DFT-LDA predicts that Te2 Zr1 (space group P$\bar{3}$m1, No. 164) (+0.75% biaxial strain in the (0001) plane) has a volume of 28.0 Å³ per atom.